Calculated properties

SiO2(0001) (α-quartz, 9.7 geminal SiOH/nm²), ordered monolayer of the silanetriol C12H12O3Si (O-H* + R-Si(OH)3 → O-Si(OH)2R* + H2O, R = biphenyl-4-yl), 3.25 molecules/nm², 2 per cell | rev-vdW-DF2 (remark: this kind of calculation missed its lab check; the silanes aren't cross-linked) | monolayer thickness (top atom of the uncoated surface to top atom of the molecules, excluding H): 8.5 angstrom
amorphous Si3N4 with 4.3 NH2 and 4.3 NH per nm², (cyclopentadienyl)tris(dimethylamido)hafnium adsorbed on a full inhibitor layer of 2,2,6,6-tetramethyl-3,5-heptanedione (enol) (bound by Hthd + NH2* → C11H19O2* + NH3; 1.7 per nm²), 1.16 nm² cell | transition-state theory on optB88-vdW//r2SCAN+rVV10 (remark: not checked against measurements; one patch of a glass that a learned potential made; the slab has a lower form; with estimated vibrations) | log10 k_des (k_des in s⁻¹) for desorption of the intact molecule at 150 °C: 8.3 | log10 k_des (k_des in s⁻¹) for desorption of the intact molecule at 250 °C: 10.4 | log10 k_des (k_des in s⁻¹) for desorption of the intact molecule at 350 °C: 11.8
reaction Ti(CH3)Cl3(g) + 5/2 [AlI3]2(g) + 13/2 H2(g) → Al3Ti(s) + AlCl3(g) + Al(CH3)I2(g) + 13 HI(g) | CCSD(T) with measured sublimation enthalpies and rev-vdW-DF2's formation energy of the solid | ΔH_rxn(298 K): 13.24 eV
reaction SiH2(OH)-Si(OH)3 + H2O (Si-Si cleavage, aqueous, Si cluster model), associative mechanism, in pure water, 3 extra water molecules treated explicitly | r2SCAN-D4/SMD//B3LYP-D4 (remark: this method missed its lab check; the change with temperature is unreliable) | log10 of the per-bond transition state theory rate in s⁻¹ at 80 °C in pure H2O: -4.9 | log10 of the per-bond transition state theory rate in s⁻¹ at 160 °C in pure H2O: -3.4
Cl-covered Si(111), reaction H(g) + Cl* → HCl(g) (abstraction by a radical) at a surface Si atom, lateral cell area of 1.15 nm² | RPBE//r2SCAN+rVV10 (remark: not checked against measurements) | E_ads of the unreacted molecule (negative = bound): 0.05 eV | reaction energy ΔE, separated reactants → separated products: -0.83 eV | energy of the adsorbed products relative to the separated reactants, before desorption: -0.76 eV | desorption energy E_des (gaseous product): -0.07 eV
pristine β-Ga2O3(010), surface O atom (bonded to 3 Ga; level with the surface's top heavy atom; one of 4 alike) | r2SCAN+rVV10 (remark: the surface is metastable, as it has a lower form) | shortest O–Ga bond: 1.79 angstrom | d_max(O–Ga): 2.13 angstrom
single magnesium atom substituted into the copper lattice 1.2 Å beneath the (110) face | BEEF-vdW on rescaled rev-vdW-DF2 geometries (remark: the same calculation in rev-vdW-DF2 missed its lab check on pure metals) | ΔE_sub (Mg from Mg(s), Cu to Cu(s)): -0.25 eV | seg. energy (ref. like site at depth 3.7 Å, negative favors this site): -0.13 eV
isolated Ne⁰–I⁰ atom pair, lowest state identified, spin-unrestricted SCF | scalar-relativistic r2SCAN | spin-squared expectation value ⟨S²⟩ at 0.2 Å: 3.75 | spin-squared expectation value ⟨S²⟩ at 0.25 Å: 3.75 | spin-squared expectation value ⟨S²⟩ at 0.3 Å: 0.75 | spin-squared expectation value ⟨S²⟩ at 0.35 Å: 0.75 | spin-squared expectation value ⟨S²⟩ at 0.4 Å: 0.75 | spin-squared expectation value ⟨S²⟩ at 0.45 Å: 0.75